Simulation summary

Compound, Space group, Case, Functional, Remark, Result
gas-phase reaction SiClI3 → SiClI + I2, -, -, r2SCAN-D4//PBE0-D3(BJ), not checked against measurements, ΔrH(298 K) 289.9 kJ/mol
TaF4(NH3) + F⁻ channel of DEA to gaseous TaF5(NH3), -, -, PBE0-D3(BJ)//ωB97X-D3(BJ), not checked against measurements, thermochemical threshold at 0 K 2.97 eV
"P42/nmc tetragonal ZrO2, Mg on 3.12% of cation sites, compensating O vacancies on 1.56% of O sites", -, "Zr31MgO63 SQS supercell, one configuration, matched to the polar phase's (001) plane at 0% biaxial strain, own lowest-energy orientation", DFT-r2SCAN, not checked against measurements, average high-frequency dielectric constant ε∞ 4.97
monoclinic HfO2, -, "Sn_Hf defect, charge state -2, free-carrier scattering neglected, defect concentration 1 × 10²⁰ cm⁻³, directionally averaged", PBEsol (partly with r2SCAN force constants) + T-matrix and Boltzmann transport, the same calculation in r2SCAN missed its lab check on dopants that give free carriers; the defect's scattering is probably a little low; the host's anharmonic force constants fit less well than usual, phonon thermal conductivity at 300 K with mean free paths limited to 20 nm by boundary scattering 4.72 W/mK; phonon thermal conductivity at 300 K with mean free paths limited to 100 nm by boundary scattering 7.12 W/mK; phonon thermal conductivity at 300 K with mean free paths limited to 1000 nm by boundary scattering 9.79 W/mK
"clean (010) face of orthorhombic NiSi (Pnma, shortest axis b)", -, "surface Ni atom (bonded to 4 Si, and to Cl of the adsorbate; 0.2 Å above the adsorbate-free surface's top heavy atom) beside reacted WCl6 (split into Cl4W (on Ni and Si) and 2 × Cl (on Si)), adsorption density 0.89 nm⁻²", r2SCAN+rVV10, "the thin slab distorts; the surface is metastable, as it has a lower form; other products may be lower", d_min(Ni–Si) 2.25 angstrom; longest Ni-Si bond distance 2.37 angstrom; Ni–Cl(ads) bond length 2.30 angstrom
bare ruthenium(0001), -, "isopropoxodimethylaluminium adsorbed on a full inhibitor layer of acetylacetone (enol) (bound by Hacac → C5H7O2* + ½ H2; 2.5 per nm²), surface cell area 1.57 nm²", rev-vdW-DF2//r2SCAN+rVV10, not checked against measurements, E_ads of the molecule (negative = bound) -1.22 eV
CH2NH2⁺ + CH2NH2 + 2e⁻ channel in electron ionization of gaseous H2NCH2CH2NH2, -, parent molecule: ethylenediamine, ωB97M-V//ωB97X-D3(BJ), -, thermochemical threshold at 0 K 9.39 eV
"single Co atom on suspended pristine graphene, 6% biaxial tension applied", -, -, r2SCAN+rVV10, this method missed its lab check, "maximum binding energy over all sites, relative to the free atom (positive = bound) 1.42 eV; transition-state energy for penetration relative to the free atom 0.99 eV; energy relative to bulk Co at its deepest site 3.48 eV; energy of the penetration transition state referenced to bulk Co 5.89 eV"
gas-phase electron-impact dissociative ionization e + SbH2Br → SbHBr⁺ + H + 2e, -, -, PBE0-D3(BJ)//ωB97X-D3(BJ), not checked against measurements, thermochemical threshold at 0 K 10.94 eV
"polar orthorhombic (Pca21) Hf0.5Zr0.5O2 with Al on 6.25% of the cation sites, Y on 6.25% of the cation sites and compensating vacancies on 3.12% of the O sites", -, "stress-free, one quasi-random Hf14Zr14Al2Y2O62 cell, single domain, axis 1 the long one and 3 along the polarization as counted from fluorite", DFT-r2SCAN, "not checked against measurements; uncertain, as one strain is very soft", d33 -3.3 pm/V; d31 0.2 pm/V; d32 -3.1 pm/V; d15 -4.7 pm/V; d24 23.0 pm/V
Al, "Fm-3m, #225", "relaxed [100] tensile loading at a fixed hydrostatic pressure of 8 GPa, with the pressurized crystal as the stress and strain reference", DFT-PBEsol, past the first instability in r2SCAN, true stress σ at a tensile strain of 47.5% 21.0 GPa; true stress σ at a tensile strain of 50% 20.8 GPa
amorphous Ga-Zn oxide (Ga:Zn = 5:1), -, "O atom (of a hydroxyl; neighbours Ga at 1.96 Å (which has 5 O), Ga at 1.98 Å (5 O); H at 0.969 Å; 0.97 Å from the defect) at interstitial H (charge -1; as a hydroxyl; nearest metals Ga at 2.3 Å, Ga at 2.4 Å, Ga at 2.4 Å, Ga at 2.9 Å and Ga at 3.0 Å)", DFT-r2SCAN, "not checked against measurements; a learned potential made the glass; metals trap two of the electrons, and in HSE06 such forms are almost never as stable as charge +1; without the cell's charged background, about 0.2 eV higher per unit of positive charge; with the core hole its sign may differ", initial-state O 1s core-level binding energy shift relative to the O average in the defect-free film -0.05 eV; defect-induced initial-state shift in the O 1s binding energy of the same atom 0.06 eV
zinc-blende AlP, -, Mo_Al defect, DFT-r2SCAN, this charge state isn't settled, "Q_Bader(Mo), q = 0 1.00 e; Q_Bader(Mo), q = -1 0.80 e"
Si(001)/Si4O5N2 interface, -, "Si dangling bond (backed by three Si, a model of the Pb1 centre) with N in place of the Si near the interface, at a depth of 1.1 Å in the Si from interface 2", HISS, one site in one model; one charge is only metastable; the same calculation in HSE06 missed its lab check, "E(+1/0) − EV, with EV of Si -1.28 eV"
amorphous form of InGaZnO4, -, "O atom (bonded to 2 Ga and 1 Zn; 2.80 Å from the defect) at an O vacancy holding two H (charge 0; as two H on metals; the missing O was bonded to 1 Ga and 3 Zn; nearest metals Zn at 1.7 Å, Zn at 1.9 Å, Zn at 2.5 Å, Ga at 3.1 Å and In at 3.4 Å)", DFT-r2SCAN, not checked against measurements; a learned potential made the glass; with the core hole its sign may differ, initial-state O 1s core-level binding energy shift relative to the O average in the defect-free film 0.16 eV; defect-induced initial-state shift in the O 1s binding energy of the same atom 0.06 eV
gas-phase dissociative electron attachment e⁻ + AlMe(iBu) → Al(iBu) + CH3⁻, -, -, r2SCAN-D4//ωB97X-D3(BJ), not checked against measurements, thermochemical threshold at 0 K 2.21 eV